Simulation summary

transition-state theory on HSE06-D3(BJ)//r2SCAN+rVV10 gives the reaction O-H* + HfCp2Me2 → O-Hf(C5H5)2Me* + CH4 (HfCp2Me2 = bis(cyclopentadienyl)dimethylhafnium) at a full inhibitor layer of acetylacetone (enol) (bound by Hacac + OH* → C5H7O2* + H2O; 3.3 per nm²) on amorphous HfO2 with 6.7 OH per 100 Å² of surface (cell footprint 1.19 nm², gas pressure set to 10 Pa) (remark: not checked against measurements; a surface atom is drawn up, over an unknown barrier; an unconfirmed saddle; one patch of a glass that a learned potential made; with estimated vibrations) a log10 k_fwd (k_fwd in s⁻¹, adsorbed reactant) at 250 °C of -11.8.

transition-state theory on HSE06-D3(BJ)//r2SCAN+rVV10 gives the reaction Mo(CO)6 → MoC6O6(NH2)* (in which the surface's Si-N bond parts, with what it took from the surface in brackets) at a full inhibitor layer of 1,2,4-triazole (bound by triazole + NH2* → C2H2N3* + NH3; 3.4 per nm²), less one molecule per cell, on a-Si3N4 surface bearing 4.3 NH2 groups and 4.3 NH groups per nm² (cell footprint 1.16 nm², gas pressure set to 10 Pa) (remark: not checked against measurements; its edge-sharing tetrahedra may be unusually reactive; one patch of a glass that a learned potential made; the slab has a lower form; with estimated vibrations) a log10 k_fwd (k_fwd in s⁻¹, adsorbed reactant) at 250 °C of -8.1.

transition-state theory on HSE06-D3(BJ)//r2SCAN+rVV10 predicts that the reaction Si-H* + SiH3Cl → Si-SiH2Cl* + H2 on Si(100)-(2×1) with H-Si-Si-H surface dimers (one H per dimer atom) (cell footprint 1.18 nm², gas pressure set to 10 Pa) (remark: r2SCAN+rVV10 missed its lab check on sticking probabilities; with estimated vibrations) has a log10 k_fwd (k_fwd in s⁻¹, adsorbed reactant) at 250 °C of -6.0.

transition-state theory on HSE06-D3(BJ)//r2SCAN+rVV10 gives the reaction [C2H3O2]* + HfCpCl3 → Cl* + [C2H3O2]Hf(C5H5)Cl2 (HfCpCl3 = trichloro(cyclopentadienyl)hafnium) at a full inhibitor layer of acetic acid (bound by AcOH + OH* → C2H3O2* + H2O; 3.4 per nm²), less one molecule per cell, on amorphous SiO2 with 4.1 OH per nm² (1.45 nm² cell, gas at 10 Pa) (remark: not checked against measurements; an unconfirmed saddle; one patch of a glass that a learned potential made; the slab has a lower form; with estimated vibrations) a log10 k_fwd (k_fwd in s⁻¹, adsorbed reactant) at 250 °C of 1.6.

transition-state theory on rev-vdW-DF2//r2SCAN+rVV10 gives the reaction O-H* + Ru(EtCp)(dmpd) → O-Ru(dmpd)* + EtCpH (Ru(EtCp)(dmpd) = (2,4-dimethylpentadienyl)(ethylcyclopentadienyl)ruthenium) on amorphous TiO2 with 4.1 OH per nm² (1.46 nm² cell, gas at 10 Pa) (remark: this method missed its lab check on sticking probabilities; one patch of a glass that a learned potential made; with estimated vibrations) a log10 k_fwd (k_fwd in s⁻¹, adsorbed reactant) at 250 °C of -3.1.

transition-state theory on optB88-vdW//r2SCAN+rVV10 gives the reaction Hf(NMe2)4 → Hf(NMe2)3* + NMe2* (Hf(NMe2)4 = tetrakis(dimethylamido)hafnium) at a full inhibitor layer of N,N-dimethylaniline (bound by PhNMe2 → C8H10N* + ½ H2; 1.9 per nm²) on Ru (0001), bare (cell footprint 1.57 nm², gas pressure set to 10 Pa) (remark: not checked against measurements; from a constrained structure, not a true saddle; the inhibitors move aside, over an unknown barrier; with estimated vibrations) a log10 k_fwd (k_fwd in s⁻¹, adsorbed reactant) at 250 °C of -13.6.

transition-state theory on rev-vdW-DF2//r2SCAN+rVV10 predicts that the reaction C3H9Si* + H2 → C3H10Si + H* at a full inhibitor layer of hexamethyldisilazane (bound by SiMe3(NHSiMe3) + H* → SiC3H9* + SiC3H11N; 2.7 per nm²) on amorphous Al2O3 with 7.2 OH per nm² (1.11 nm² cell, gas at 10 Pa) (remark: r2SCAN+rVV10 missed its lab check on layers' densities and losses; one patch of a glass that a learned potential made; the slab has a lower form; with estimated vibrations) has a log10 k_fwd (k_fwd in s⁻¹, adsorbed reactant) at 250 °C of -11.0.

transition-state theory on rev-vdW-DF2//r2SCAN+rVV10 predicts that the reaction [C5H7O2]* + Hf(OiPr)4 → OiPr* + [C5H7O2]Hf(OiPr)3* (Hf(OiPr)4 = tetraisopropoxohafnium) at a full inhibitor layer of acetylacetone (enol) (bound by Hacac → C5H7O2* + ½ H2; 2.7 per nm²) on Cu (111), bare (cell footprint 1.48 nm², gas pressure set to 10 Pa) (remark: not checked against measurements; an unconfirmed saddle; with estimated vibrations) has a log10 k_fwd (k_fwd in s⁻¹, adsorbed reactant) at 250 °C of 5.0.

transition-state theory on optB88-vdW//r2SCAN+rVV10 predicts that the reaction [C6H13S]* + Hf(NMe2)4 → NMe2* + [C6H13S]Hf(NMe2)3 (Hf(NMe2)4 = tetrakis(dimethylamido)hafnium) at a full inhibitor layer of hexanethiol (bound by HexSH → C6H13S* + ½ H2; 6.1 per nm²) on W (110), bare (cell footprint 1.48 nm², gas pressure set to 10 Pa) (remark: not checked against measurements; from a constrained structure, not a true saddle; with estimated vibrations) has a log10 k_fwd (k_fwd in s⁻¹, adsorbed reactant) at 250 °C of -104.8.

transition-state theory on optB88-vdW//r2SCAN+rVV10 predicts that the reaction MoCl5 → MoCl4* + Cl* at a full inhibitor layer of butanethiol (bound by BuSH → C4H9S* + ½ H2; 5.6 per nm²), less one molecule per cell, on bare TiN(100) (1.78 nm² cell, gas at 10 Pa) (remark: not checked against measurements; from a constrained structure, not a true saddle; other bonds change too; the adsorbed precursor is ionized, so this holds only at about one per cell; the inhibitors move aside, over an unknown barrier; the reference layer relaxed to a lower form; the top may be a constrained point on the way into the layer; with estimated vibrations) has a log10 k_fwd (k_fwd in s⁻¹, adsorbed reactant) at 400 °C of 1.7.

transition-state theory on optB88-vdW//r2SCAN+rVV10 predicts that the reaction MoO2Cl2 → MoO2Cl* + Cl* at a full inhibitor layer of methanesulfonic acid (bound by MeSO3H → CH3SO3* + ½ H2; 5.9 per nm²) on Mo (110), bare (cell footprint 1.54 nm², gas pressure set to 10 Pa) (remark: not checked against measurements; from a constrained structure, not a true saddle; the inhibitors move aside, over an unknown barrier; the top may be a constrained point on the way into the layer; with estimated vibrations) has a log10 k_fwd (k_fwd in s⁻¹, adsorbed reactant) at 400 °C of 3.5.

transition-state theory on ωB97M-V//r2SCAN+rVV10 predicts that the reaction O-[C4H12NSi]* + Ru(EtCp)2 → O-Ru(EtCp)* + [C4H12NSi]EtCp* (Ru(EtCp)2 = bis(ethylcyclopentadienyl)ruthenium) at a full inhibitor layer of bis(dimethylamino)dimethylsilane (bound by SiMe2(NMe2)2 + H* → SiC4H12N* + C2H7N; 2.3 per nm²), less one molecule per cell, on hydroxylated monoclinic ZrO2(-111), with 4.5 bridging OH per nm² (1.33 nm² cell, gas at 10 Pa) (remark: not checked against measurements; from a constrained structure, not a true saddle; with estimated vibrations) has a log10 k_fwd (k_fwd in s⁻¹, adsorbed reactant) at 250 °C of -58.3.